DFT results

Within r2SCAN with HSE06 band edges, the point defect W_Ga in alpha-Ga₂O₃ (remark: spin-orbit coupling matters here, and is left out; less sure for a partly filled d or f shell; the host's gap may be too narrow) is found to have a (2+/3+) triple donor level above the valence band of 2.86 eV, a (2+/3+) triple donor level below the conduction band of 1.77 eV, a (+/2+) double donor level above the valence band of 3.42 eV, a (+/2+) double donor level below the conduction band of 1.22 eV, a (0/+) donor level above the valence band of 4.21 eV and a (0/+) donor level below the conduction band of 0.43 eV.
Within DFT-r2SCAN, the point defect Oᵢ in alpha-Al₂O₃ (space group R3̄c, No. 167) (energetically preferred configuration in each charge state) (remark: not checked against measurements) is found to have a (2−/0) transition level above the valence band of 3.42 eV, a pressure coefficient of the (0/-2) transition level relative to the valence band maximum of 12 meV/GPa and a rate of change with pressure of EC − ET for the (0/-2) level of 37 meV/GPa.
Ti on Y's site in YAG (Y3Al5O12) (space group Ia-3d) was studied in G₀W₀@r2SCAN + r2SCAN relaxation energies (remark: less sure for a partly filled d or f shell; the host's gap may be too narrow; not converged with the cell's size; not checked against measurements), where its (0/+) donor level above the valence band equals 3.46 eV.
Interstitial O in α-quartz SiO2 (space group P3221) (in its lowest form at each charge) was studied in DD-r2SCAN (remark: not checked against measurements), where its (−/0) acceptor level above the valence band equals 5.80 eV, its pressure coefficient of the (0/-1) transition level relative to the valence band maximum equals -40 meV/GPa and its rate of change with pressure of EC − ET for the (0/-1) level equals 169 meV/GPa.
Within DD-r2SCAN, the point defect Vac_Zn in InGaZnO₄ (space group P2/m, No. 10) (no cation disorder, net spin moment 0 μB in charge state 0 and 1 μB in charge state -1, charge state 0 being a metastable configuration) (remark: one charge is never the lowest (negative U); may be a broken-symmetry spin state) is found to have a (−/0) acceptor level above the valence band of 1.37 eV and a (−/0) acceptor level below the conduction band of 2.71 eV.
a-InGaZnO (In:Ga:Zn = 1:2:1) with one O atom replaced by N (O site originally coordinated by two Zn at 1.87 and 1.91 Å and one In at 1.99 Å) was studied in DFT-HSE06 (remark: a learned potential made the glass; not checked against measurements, and a related check on crystals missed; one site in one model; includes a lasting rearrangement of the glass), where its (−/+) transition level above the valence band equals 1.98 eV.
Within r2SCAN with HSE06 band edges + a hydrogenic model with r2SCAN's band mass, the point defect Liᵢ in tetragonal GeO₂ (remark: a lower state may be missing; the host's gap may be too narrow) is found to have a (0/+) donor level above the valence band of 3.73 eV and a (0/+) donor level below the conduction band of 0.02 eV.
Re on In's site in zinc-blende InAs (space group F-43m) was studied in r2SCAN+rVV10 with HSE06 band edges (remark: spin-orbit coupling matters here, and is left out; less sure for a partly filled d or f shell; this method missed its lab check), where its (0/+) donor level above the valence band equals 0.40 eV and its (0/+) donor level below the conduction band equals 0.03 eV.
Within r2SCAN with HSE06 band edges + a polaron self-interaction correction, the point defect Gd_Ta in B-Ta₂O₅ (space group C2/c, No. 15) (remark: a charge may not be stable; the host's gap is unsure; the carriers probably lie mostly on the host's atoms; 4f levels left out) is found to have a (2−/−) double acceptor level above the valence band of 1.17 eV and a (2−/−) double acceptor level below the conduction band of 3.57 eV.
Within r2SCAN+rVV10, iron atom replacing sulfur in a free-standing 2H-MoS₂ monolayer (remark: such values missed their lab check) is found to have a (0/+) donor level above the valence band of 0.63 eV, a (0/+) donor level below the conduction band of 1.14 eV, a CTL (+1/0) w.r.t. vacuum of -5.53 eV, a (−/0) acceptor level above the valence band of 1.62 eV, a (−/0) acceptor level below the conduction band of 0.15 eV and a CTL (0/-1) w.r.t. vacuum of -4.54 eV.
interstitial Cu in amorphous AlN (energetically preferred site of each cell, arithmetic mean over cells) was studied in DD-PBE0 on r2SCAN geometries (remark: not checked against measurements; a learned potential made the glass; a charge between them is left out, as it didn't stay on the guest), where its (−/+) transition level above the valence band equals 2.90 eV.
Within HISS, Ge_C–Vac_C in diamond (C) (total magnetic moment 1 μB for q = -1 and 0 μB for q = -2) (remark: this method missed its lab check) is found to have a (2−/−) double acceptor level above the valence band of 2.99 eV and a (2−/−) double acceptor level below the conduction band of 3.03 eV.
Within DD-r2SCAN, the point defect Vac_Zr in HfZrO₄ (space group Pc, No. 7) (overall spin moment 0 μB when the defect charge is -2, 1 μB when it is -3, metastable arrangement when it is -3) (remark: one charge is never the lowest (negative U)) is found to have a (3−/2−) triple acceptor level above the valence band of 2.27 eV and a (3−/2−) triple acceptor level below the conduction band of 4.06 eV.
Within r2SCAN with HSE06 band edges, the point defect Znᵢ in β-Si₃N₄ (remark: a lower state may be missing; the host's gap may be too narrow) is found to have a (+/2+) double donor level above the valence band of 2.46 eV, a (+/2+) double donor level below the conduction band of 3.31 eV, a (0/+) donor level above the valence band of 3.04 eV, a (0/+) donor level below the conduction band of 2.72 eV, a (2−/0) transition level above the valence band of 5.24 eV and a (2−/0) transition level below the conduction band of 0.53 eV.
Interstitial F in wurtzite GaN (space group P63mc) (net spin 1 μB at charge 0 and 0 μB at charge -1) was studied in HISS (remark: one charge is never the lowest (negative U); this method missed its lab check), where its (−/0) acceptor level above the valence band equals 1.16 eV and its (−/0) acceptor level below the conduction band equals 2.90 eV.
Within r2SCAN with HSE06 band edges, the point defect Nᵢ in zinc-blende AlP (remark: a lower state may be missing; a charge may not be stable) is found to have a (+/2+) double donor level above the valence band of 0.22 eV and a (+/2+) double donor level below the conduction band of 2.06 eV.
Within rev-vdW-DF2, F on Se's site in free-standing monolayer 2H-WSe2 (remark: such values missed their lab check) is found to have a (0/+) donor level above the valence band of 0.73 eV, a (0/+) donor level below the conduction band of 0.87 eV, a CTL (+1/0) w.r.t. vacuum of -4.58 eV, a (−/0) acceptor level above the valence band of 1.42 eV, a (−/0) acceptor level below the conduction band of 0.18 eV and a CTL (0/-1) w.r.t. vacuum of -3.89 eV.
The point defect Ru_Li in trigonal LiNbO₃ was studied in DFT-HSE06 (remark: less sure for a partly filled d or f shell; a charge may not be stable; an unsure finite-size correction; the carriers may be the host's own; the host's gap is unsure), where its (6+/7+) transition level above the valence band equals 0.19 eV and its (6+/7+) transition level below the conduction band equals 5.04 eV.
The point defect As_Te in α-Sb₂Te₃ (6c Wyckoff site, 3 Sb neighbors, mean distance 3.00 Å) was studied in HSE06 + a hydrogenic model with r2SCAN's band mass (remark: an unsure finite-size correction; spin-orbit coupling matters here, and is left out; this method missed its lab check), where its (−/0) acceptor level above the valence band equals 0.00 eV and its (−/0) acceptor level below the conduction band equals 0.43 eV.
The point defect N_F in rutile MgF₂ was studied in DD-RSH-CAM (remark: the host's gap may be too wide), where its (2−/−) double acceptor level above the valence band equals 11.81 eV and its (2−/−) double acceptor level below the conduction band equals 2.39 eV.
Rh on Si's site in diamond cubic Si (space group Fd-3m) (net spin 1 μB at charge 0 and 0 μB at charge -1) was studied in DD-r2SCAN, where its (−/0) acceptor level above the valence band equals 0.91 eV and its (−/0) acceptor level below the conduction band equals 0.24 eV. Experimentally, Si (Fd-3m) has a defect level below the conduction band of 0.32 eV (single crystal, for Rh, acceptor, substitutional, quenched sample) and a defect level below the conduction band of 0.33 eV (for Rh, acceptor, substitutional, hydrogenated sample).
Within DD-RSH-CAM, the point defect Bi_Zr in baddeleyite (ZrO₂) (remark: spin-orbit coupling matters here, and is left out; this method missed its lab check) is found to have a (−/+) transition level above the valence band of 2.65 eV and a (−/+) transition level below the conduction band of 3.64 eV.
Within DFT-r2SCAN, P_C–Vac_C in 4H-SiC (energetically preferred configuration in each charge state) (remark: its two charges lie on unlike sites or axes; not checked against measurements) is found to have a (+/2+) double donor level above the valence band of 0.71 eV, a pressure coefficient of the (+2/+1) transition level relative to the valence band maximum of -5 meV/GPa and a rate of change with pressure of EC − ET for the (+2/+1) level of 8 meV/GPa.
Within DD-RSH-CAM, Cu on Hf's site in monoclinic HfO2 (space group P21/c) (remark: less sure for a partly filled d or f shell; the carriers may be the host's own; a charge may not be stable; this method missed its lab check) is found to have a (+/3+) transition level above the valence band of 0.74 eV and a (+/3+) transition level below the conduction band of 6.04 eV.